compound & space group & system & measured & theory & result \\
\hline
Rb2Cs2PCl & R-3m & S substituting for Cl, 1 in 4 & - & PBE & calculated gap between filled and empty levels 0.000 eV \\
PbCdSTe & R3m & As substituting for S, 14.3% As & - & LDA & calculated gap between filled and empty levels 0.000 eV \\
ordered In$_{0.5}$Ga$_{0.5}$Se & R3m & Pb dopant on an In site, 1/7 substitution & - & PBE+D3(BJ) & calculated gap between filled and empty levels 0.000 eV \\
PbSnTe2 & R-3m & Tl substituting for Sn, 25% Tl & - & PBE & calculated gap between filled and empty levels 0.000 eV \\
tantalum iridium telluride TaIrTe$_4$ & - & Nb dopant on a Ta site in a sheet, with 16.7% niobium & - & r²SCAN & calculated gap between filled and empty levels 0.026 eV \\
B$_2$NP & P3m1 & neutral B vacancy (3-fold site), cell size N$_{atoms}$ = 36 & - & PBEsol & calculated gap between filled and empty levels 0.000 eV \\
TiWAs2 & Imm2 & neutral As vacancy (next to 2 Ti and 4 W), under +1% of biaxial strain in the (010) plane ({100} on the underlying tetragonal axes), 36-atom cell & - & PBE & calculated gap between filled and empty levels 0.000 eV \\
CoAl2O4 & Fd-3m & - & ordered moment 1.9 μB (spinel, for Co, collinear, along [001]) & HSEsol & calculated gap between filled and empty levels 4.871 eV; largest spin moment on one atom 2.661 μB \\